* Bi1 Pd12 Sn3 [#123]: r²SCAN a 4.028 Å, c lattice constant 16.09 Å
* As3 Ge1 Ni4 Y2 [#115], Co dopant on an As site (Co$_\text{As}$) (5-fold site), dopant: Co, 8.33%: GGA-PBEsol a 4.022 Å, c lattice constant 9.530 Å, average bond length at the dopant site (5 nearest neighbors) 2.328 Å, volumetric strain based on volume per atom -0.207 %
* Au6 La5 Sr1 [#12], Ga dopant on an Au site (Ga$_\text{Au}$) (next to 6 Au, 6 La and 2 Sr), 1 out of 18: r²SCAN a 5.348 Å, lattice parameter b 16.07 Å, c lattice constant 7.536 Å, average bond length at the dopant site (14 nearest neighbors) 3.486 Å, volumetric strain based on volume per atom 0.059 %
* C1 N4 Si2 [#7], Cr dopant on a Si site (Cr$_\text{Si}$), 1 out of 8: HSE a 7.347 Å, lattice parameter b 5.504 Å, c lattice constant 4.881 Å, average bond length at the dopant site (4 nearest neighbors) 1.825 Å, volumetric strain based on volume per atom 0.518 %
* Fe4 Ga1 Ti5 [#123]: GGA-PBEsol a 2.916 Å, c lattice constant 15.27 Å
* Li1 O6 Sc1 Ti2 [#146]: r²SCAN a 5.137 Å, c lattice constant 13.68 Å
* Ba5 Ca1 Mg4 [#123]: r²SCAN a 4.341 Å, c lattice constant 23.60 Å
* Ag1 Ni2 S4 V1 [#111]: r²SCAN a 5.336 Å, c lattice constant 5.810 Å
* Al2 As3 B3 Sb2 [#5], Ga dopant on an Al site (Ga$_\text{Al}$) (site 2 of 2), 1 out of 10: r²SCAN a 5.275 Å, lattice parameter b 27.53 Å, c lattice constant 3.706 Å, average bond length at the dopant site (4 nearest neighbors) 2.486 Å, volumetric strain based on volume per atom -0.136 %
* Cu2 O8 Ti3 [#12], Sb dopant on a Ti site (Sb$_\text{Ti}$) (site 1 of 2), 1 out of 6: r²SCAN (remark: not the ground state) a 9.764 Å, lattice parameter b 5.848 Å, c lattice constant 5.169 Å, average bond length at the dopant site (6 nearest neighbors) 1.988 Å, volumetric strain based on volume per atom 3.023 %
* As3 Ba2 Pd3 [#71]: r²SCAN a 4.462 Å, lattice parameter b 4.519 Å, c lattice constant 36.20 Å
* Fe5Al3 [Im-3m]: r²SCAN a 5.845 Å
* FeSeO4 [Pmn21]: HSE (remark: not the ground state) a 6.113 Å, lattice parameter b 4.988 Å, c lattice constant 4.853 Å, density ρ 4.461 g/cm3, average nearest-neighbor distance 1.708 Å, minimum distance between any two atoms 1.613 Å
* Al6 Cu1 Ni4 Pt1 [#99]: r²SCAN a 4.116 Å, c lattice constant 8.771 Å
* Cd2 Mg1 S1 Se2 [#71]: r²SCAN a 3.921 Å, lattice parameter b 5.541 Å, c lattice constant 11.80 Å, density ρ 5.687 g/cm3, average nearest-neighbor distance 2.727 Å, average distance from Se to its 6 nearest neighbors 2.794 Å
* ScAs3S6 [P21/m], Sb substituting for As (site 3 of 3), 1 in 12: r2SCAN+D3(BJ) a 10.85 Å, lattice parameter b 3.537 Å, c lattice constant 11.45 Å, average bond length at the dopant site (5 nearest neighbors) 2.684 Å, volumetric strain based on volume per atom 1.257 %
* Bi1 Ga1 Mg2 O6 [#146]: r²SCAN a 5.213 Å, c lattice constant 13.95 Å
* In1 Pd2 Rh1 Sn2 Y3 [#38]: r²SCAN a 3.738 Å, lattice parameter b 13.40 Å, c lattice constant 7.700 Å, density ρ 8.051 g/cm3, average nearest-neighbor distance 2.861 Å, minimum distance between any two atoms 2.723 Å
* MgLa2Pd3As4 [P-4m2]: r²SCAN a 4.407 Å, c lattice constant 10.47 Å
* Al1 Li1 Mo1 Os1 [#216]: r²SCAN a 6.039 Å
* In1 Pt9 Ti2 [#123]: r²SCAN a 3.949 Å, c lattice constant 11.86 Å
* O4 Sn2 Ti1 [#135], Pt dopant on a Sn site (Pt$_\text{Sn}$), 1 out of 8: r²SCAN a 8.670 Å, c lattice constant 5.901 Å, average bond length at the dopant site (3 nearest neighbors) 1.973 Å, volumetric strain based on volume per atom 2.648 %
* Sn7Ge2Si5 [Imm2]: r²SCAN a 4.229 Å, lattice parameter b 4.262 Å, c lattice constant 42.63 Å
* Ga1 Sc1 Zn2 [#123], Ge dopant on a Ga site (Ge$_\text{Ga}$), dopant: Ge, 12.5%: r²SCAN a 3.991 Å, c lattice constant 4.122 Å, average bond length at the dopant site (12 nearest neighbors) 2.870 Å, volumetric strain based on volume per atom -0.077 %
* ZrMnZn4 [F-43m]: r²SCAN a 7.129 Å
* Cr1 Hf2 N6 Zr3 [#164], Sc dopant on a Zr site (Sc$_\text{Zr}$) (site 2 of 2), 1 out of 9: GGA-PBEsol a 3.176 Å, c lattice constant 15.17 Å, average bond length at the dopant site (6 nearest neighbors) 2.236 Å, volumetric strain based on volume per atom -0.329 %
* HfMnO4 [P2/c], F substituting for O (next to 2 Hf and 1 Mn), 1 in 16: r²SCAN (remark: not the ground state) a 4.773 Å, lattice parameter b 5.262 Å, c lattice constant 5.014 Å, average bond length at the dopant site (3 nearest neighbors) 2.138 Å, volumetric strain based on volume per atom 2.052 %
* SnSb2Te4 [R-3m], As substituting for Sn, 1 in 4: r2SCAN+rVV10 a 4.336 Å, c lattice constant 41.45 Å, average bond length at the dopant site (6 nearest neighbors) 2.992 Å, volumetric strain based on volume per atom -1.373 %
* Ag1 Pt2 Y5 [#140]: r²SCAN a 7.806 Å, c lattice constant 13.34 Å
* Co1 Sc1 Zr2 [#62]: r²SCAN a 6.199 Å, lattice parameter b 9.082 Å, c lattice constant 5.740 Å, density ρ 5.885 g/cm3, average nearest-neighbor distance 2.521 Å, minimum distance between any two atoms 2.509 Å
* N2 Zr5 [#2]: r²SCAN a 5.524 Å, lattice parameter b 6.246 Å, c lattice constant 7.759 Å
* Al5 Ni2 Pt2 Ru1 [#99]: r²SCAN a 3.003 Å, c lattice constant 14.55 Å